First-principles data

According to r2SCAN+rVV10, an unsupported (101) nanosheet comprising 3 cationic layers of t-HfO₂ (P42/nmc) (clean slab, indexed to a 3.6 × 3.6 × 5.2 Å bulk cell) (remark: this method missed its lab check) has a cation layer 1–2 spacing change vs. bulk (layer 1 at surface, avg. of both sides) of -2.0 %.
According to r2SCAN+rVV10, a free-standing (011) slab of polar orthorhombic (Pca21) ZrO₂ with 12 cation layers (spontaneous polarization along c, (1×2) supercell, 1 O²⁻/76 Å² shifted from the − face to the + face) (remark: not checked against measurements) has a (d_1,2 − d_bulk)/d_bulk for cation planes numbered from the +P face of -16.6 %, a (d_2,3 − d_bulk)/d_bulk for cation planes numbered from the +P face of 4.9 %, a (d_3,4 − d_bulk)/d_bulk for cation planes numbered from the +P face of -2.5 %, a (d_4,5 − d_bulk)/d_bulk for cation planes numbered from the +P face of 0.5 %, a (d_5,6 − d_bulk)/d_bulk for cation planes numbered from the +P face of -0.8 % and a (d_6,7 − d_bulk)/d_bulk for cation planes numbered from the +P face of 0.3 %.
At the r2SCAN+rVV10 level, a free-standing (100) film of 4 cation layers cut from polar orthorhombic (Pca21) Hf0.5Zr0.5O2 (polar axis c, Hf and Zr in alternate planes, with 2 H2O taken up on each face per 26 Å² cell) (remark: not checked against measurements) shows a (d_1,2 − d_bulk)/d_bulk for cation planes numbered from the +P face of 0.2 %, a (d_2,3 − d_bulk)/d_bulk for cation planes numbered from the +P face of 0.1 % and a (d_3,4 − d_bulk)/d_bulk for cation planes numbered from the +P face of 0.9 %.
According to r2SCAN+rVV10, a freestanding (100)-oriented film of TiO₂ in the α-PbO₂ structure (Pbcn, 8 cation layers thick) (clean slab, indexed to a 4.5 × 5.5 × 4.9 Å bulk cell) (remark: this method missed its lab check) has a cation layer 1–2 spacing change vs. bulk (layer 1 at surface, avg. of both sides) of -1.2 %, a cation layer 2–3 spacing change vs. bulk (layer 1 at surface, avg. of both sides) of -0.3 %, a cation layer 3–4 spacing change vs. bulk (layer 1 at surface, avg. of both sides) of -0.1 % and a cation layer 4–5 spacing change vs. bulk (layer 1 at surface, avg. of both sides) of 0.0 %.
At the r2SCAN+rVV10 level, a freestanding ZnO thin film with (0001) orientation and 2 cation layers derived from the wurtzite structure (P63mc) (2 by 2 cell, the positive face taking up 2 F⁻ and the negative face the same number of H⁺ for every 36 Å²) (remark: not checked against measurements) shows a (d_1,2 − d_bulk)/d_bulk for cation planes numbered from the +P face of -0.1 %.